Calculated properties

Task: estimate the HSE result for Ga on Si's site next to Si on C's site in 4H-SiC [P63mc] (4H polytype, charge 0, spin 1/2, on the hexagonal site of Si and the quasi-cubic site of C, about Cs symmetry, nucleus: C with 4 Si at 1.86 to 1.89 Å, 6.19 Å from the atom with the most spin, mean of 2 alike).
Answer: smallest-magnitude principal value of the ¹³C hyperfine tensor 3.26 MHz, intermediate-magnitude principal value of the ¹³C hyperfine tensor 3.32 MHz, ¹³C hyperfine principal value Azz (largest in magnitude) 12.8 MHz and core-polarization contribution to the ¹³C isotropic hyperfine coupling constant -3.51 MHz